DFT results

| Crystal | Space group | Theory | Calculated E_gap [eV] |
|---|---|---|---|
| Ba3In2Ge4 | C2/m | WC | 0.00 |